formula & space group & system & measured & functional & result \\
\hline
Rh2NiAl4 & R-3m & - & - & DFT-PBEsol & lowest optical phonon at the zone centre (negative if imaginary) 106.8 cm⁻¹ \\
Cd4HgO5 & C2/m & - & - & SevenNet-0 (machine-learned potential) & lowest optical phonon at the zone centre (negative if imaginary) 63.81 cm⁻¹ \\
MgTiZn & #129 & - & - & DFT-PBEsol & lowest optical phonon at the zone centre (negative if imaginary) 104.0 cm⁻¹ \\
Cs₂AgGeBr₅Cl & #107 & - & - & DFT-HSE06 & lowest optical phonon at the zone centre (negative if imaginary) 31.47 cm⁻¹ \\
Co4Ni3 & I4/mmm & - & - & EAM (force field) & lowest optical phonon at the zone centre (negative if imaginary) 91.86 cm⁻¹ \\
Co₉B₂Ge₄ & #121 & - & - & SevenNet-0 (machine-learned potential) & lowest optical phonon at the zone centre (negative if imaginary) 80.83 cm⁻¹ \\
Ti₄Mn₃Ru & #47 & - & - & MACE-MPA-0 (machine-learned potential) & lowest optical phonon at the zone centre (negative if imaginary) 112.5 cm⁻¹ \\
RbInBiH & P3m1 & - & - & DFT (LDA) & lowest optical phonon at the zone centre (negative if imaginary) 70.41 cm⁻¹ \\
C₆H₈F₄Hg₂N₂ & #2 & - & - & rVV10 & lowest optical phonon at the zone centre (negative if imaginary) 39.99 cm⁻¹ \\
Ga₃AlBSb₅ & #160 & - & - & DFT-PBEsol & lowest optical phonon at the zone centre (negative if imaginary) 33.30 cm⁻¹ \\
LiMg₂AlSe₄ & #82 & - & - & HSE12+SOC & lowest optical phonon at the zone centre (negative if imaginary) 84.14 cm⁻¹ \\
NbReSe4 & Pm & - & - & rVV10 & lowest optical phonon at the zone centre (negative if imaginary) 100.5 cm⁻¹ \\
Sr2SeI2 & R-3m & - & - & PBEsol+D3(BJ) & lowest optical phonon at the zone centre (negative if imaginary) 50.57 cm⁻¹; mean electronic relative permittivity 4.505; long-wavelength refractive index (mean over directions) 2.122; birefringence (extraordinary less ordinary index) -0.022 \\
Ce₂Ir₃PdSi₄ & #115 & - & - & DFT-PBEsol & lowest optical phonon at the zone centre (negative if imaginary) 72.31 cm⁻¹ \\
BeCu₂GeSe₄ & #121 & - & - & PET-OMAD-S (machine-learned potential) & lowest optical phonon at the zone centre (negative if imaginary) 83.77 cm⁻¹ \\
MnCo₂Mg₃ & #123 & - & - & DFT-PBEsol & lowest optical phonon at the zone centre (negative if imaginary) 102.4 cm⁻¹ \\
BaCa₂Al₂Ga₂ & #166 & - & - & PET-OMat-S (machine-learned potential) & lowest optical phonon at the zone centre (negative if imaginary) 66.37 cm⁻¹ \\
Cu₃In₂ & #70 & - & - & SevenNet-l3i5 (machine-learned potential) & lowest optical phonon at the zone centre (negative if imaginary) -51.55 cm⁻¹ \\
anatase TiO2 & I41/amd & - & electronic permittivity = 6.25 (anatase, at 600 nm), refractive index = 2.5 (anatase, visible light, approximate average value), size of the birefringence = 0.07 (anatase, single crystal, at 589 nm) & DFT-PBEsol & lowest optical phonon at the zone centre (negative if imaginary) 139.6 cm⁻¹; mean electronic relative permittivity 6.716; long-wavelength refractive index (mean over directions) 2.591; birefringence (extraordinary less ordinary index) -0.113 \\
C6H4S4 & P-1 & at 4 GPa & - & rVV10 & lowest optical phonon at the zone centre (negative if imaginary) 37.34 cm⁻¹ \\
LiAg₃HfTe₄ & #215 & - & - & DFT-r2SCAN & lowest optical phonon at the zone centre (negative if imaginary) 34.85 cm⁻¹ \\
Cd₃Zn₃S₂Se₄ & #156 & - & - & PET-MAD-S 1.6 (machine-learned potential) & lowest optical phonon at the zone centre (negative if imaginary) 25.26 cm⁻¹ \\
Ga₂Al₄P₃As₃ & #156 & - & - & GAM & lowest optical phonon at the zone centre (negative if imaginary) 50.38 cm⁻¹; mean electronic relative permittivity 8.976; long-wavelength refractive index (mean over directions) 2.996 \\
YRu₂NiGa₄ & #166 & - & - & DFT-PBEsol & lowest optical phonon at the zone centre (negative if imaginary) 89.43 cm⁻¹ \\
PtCoAl & #12 & - & - & DFT-PBEsol & lowest optical phonon at the zone centre (negative if imaginary) 91.79 cm⁻¹ \\
antifluorite Mg₂Si & - & - & - & PET-MAD-S 1.6 (machine-learned potential) & lowest optical phonon at the zone centre (negative if imaginary) 270.1 cm⁻¹ \\
C₃NH₅Cl & - & atomically thin sheet & - & DFT-r2SCAN & lowest optical phonon at the zone centre (negative if imaginary) 15.66 cm⁻¹ \\
Co₂Sb₃ & #167 & - & - & DFT-PBEsol & lowest optical phonon at the zone centre (negative if imaginary) 74.17 cm⁻¹ \\
UPb & #123 & - & - & DFT-PBEsol & lowest optical phonon at the zone centre (negative if imaginary) 69.43 cm⁻¹ \\
VNi₆Ge₆ & #191 & - & - & MACE-MPA-0 (machine-learned potential) & lowest optical phonon at the zone centre (negative if imaginary) -45.76 cm⁻¹ \\
Co₂Pt₅Ru₃Si₅ & #160 & - & - & PET-OMat-S (machine-learned potential) & lowest optical phonon at the zone centre (negative if imaginary) 12.17 cm⁻¹ \\
Y₅NiS₄ & #87 & - & - & DFT-r2SCAN & lowest optical phonon at the zone centre (negative if imaginary) 97.05 cm⁻¹ \\